DFT results

TiSiC<sub>2</sub> (P6<sub>3</sub>mc, no. 186), (11-20) face, thickness t = 6.4 Å by DFT (PBE) => electron affinity χ 3.45 eV
GeBiSbTe4, sheet by DFT (PBEsol) (remark: doubtful) => electron affinity χ 4.78 eV